Computed values

Crystal; Symmetry; Theory; Result; experiment
monoclinic K2ThMo3O12; C2/c; hybrid DFT (HSE06); calculated least direct gap 5.06 eV; -
Li2SrCaN2; P4mm; DFT (r2SCAN); calculated least direct gap 1.69 eV; -
cubic Ba2GePoO6; Fm-3m; hybrid DFT (HSE06); "calculated least direct gap 3.82 eV; density 7.66 g/cm³; energy above competing phases 102 meV/atom"; -
(HF)2(NOF3); Pm; hybrid DFT (HSE06); calculated least direct gap 7.40 eV; -
orthorhombic BaSnS3; Pnma; HSE06+D3; "calculated least direct gap 1.97 eV; density 5.00 g/cm³; energy above competing phases -31 meV/atom"; BaSnS3 (monoclinic): density = 4.14 g/cm³ (experimental)
rhombohedral Sr2NH (strontium nitride hydride); R-3m; DFT (r2SCAN); calculated least direct gap 2.11 eV; -
tetragonal RbHg2PBr2; P-4m2; r2SCAN+rVV10; calculated least direct gap 1.56 eV; -
vacancy-ordered double perovskite rubidium hexabromoplatinate(IV); Fm-3m; hybrid DFT (HSE06); calculated least direct gap 2.11 eV; -